Simulation summary

Crystal; Space group; Case; Method; Vacuum work function [eV]
La₃AuZn₂; -; thin (110)-oriented layer, approximately 8 Å thick, with Cu on the outermost Au sites; HSE12s+SOC; 3.03
Fe₅Ga; C2/m; (100) face, 10.3 Å slab; DFT (r2SCAN); 3.94